Within PBE, GeSi2 (P-3m1, #164) ((0001) in-plane biaxial strain of +3.6%) is found to have a lowest optical phonon at the zone centre (negative if imaginary) of 72.15 cm⁻¹.

ordered AlAs0.875Sb0.125 (Pm, #6) was studied in PET-OMat-S (machine-learned potential), where its lowest optical phonon at the zone centre (negative if imaginary) equals 57.01 cm⁻¹.

Within MACE-MPA-0 (machine-learned potential), ordered Ta0.5Nb1.5AsN (Cm, #8) (remark: doubtful: it relaxed to a cell whose proportions differ from the given one's by over 8%) is found to have a lowest optical phonon at the zone centre (negative if imaginary) of 67.10 cm⁻¹.

PtNi2 (I4/mmm, #139) was studied in PBEsol, where its lowest optical phonon at the zone centre (negative if imaginary) equals 142.8 cm⁻¹.

L10 PdFe was studied in PBEsol, where its lowest optical phonon at the zone centre (negative if imaginary) equals 174.3 cm⁻¹.

Within MACE-MPA-0 (machine-learned potential), CuPt-ordered Ga0.5Al0.5As (1.5 GPa) is found to have a lowest optical phonon at the zone centre (negative if imaginary) of 71.28 cm⁻¹.

Na2ZnPbO4 (C222_1, #20) was studied in MACE-MPA-0+D3(BJ) (machine-learned potential), where its lowest optical phonon at the zone centre (negative if imaginary) equals 40.08 cm⁻¹.

Within SevenNet-l3i5 (machine-learned potential), Sn2TaGeO8 (Pmm2) is found to have a lowest optical phonon at the zone centre (negative if imaginary) of -68.85 cm⁻¹.

Within PET-MAD-S 1.6 (machine-learned potential), Li2O (Fm-3m) (+2% biaxial strain in the (111) plane, other dimensions held) is found to have a lowest optical phonon at the zone centre (negative if imaginary) of 419.1 cm⁻¹.

ZnCoF4 (Cmmm, #65) was studied in PET-OMat-S (machine-learned potential), where its lowest optical phonon at the zone centre (negative if imaginary) equals 49.07 cm⁻¹.

defect chalcopyrite cadmium indium telluride (+1.6% uniaxial strain parallel to [001]) was studied in PBEsol, where its lowest optical phonon at the zone centre (negative if imaginary) equals 45.07 cm⁻¹.

ordered Cd0.5Zn0.5Te (P-4m2, #115) was studied in PET-OMat-S (machine-learned potential), where its lowest optical phonon at the zone centre (negative if imaginary) equals 43.44 cm⁻¹.

LiAlZr2O6 (P4/mmm, #123) was studied in SevenNet-0 (machine-learned potential), where its lowest optical phonon at the zone centre (negative if imaginary) equals -336.5 cm⁻¹.

Within PBE, In2GaAs2Sb (P-3m1, #164) (-2.4% biaxial strain in (0001), no Poisson relaxation) is found to have a lowest optical phonon at the zone centre (negative if imaginary) of 61.89 cm⁻¹.

Within r²SCAN+rVV10, PbOS (P4/nmm, #129) is found to have a lowest optical phonon at the zone centre (negative if imaginary) of -104.1 cm⁻¹.

Within GFN1-xTB (tight binding), W3HfS8 (P-6m2) is found to have a lowest optical phonon at the zone centre (negative if imaginary) of 15.18 cm⁻¹.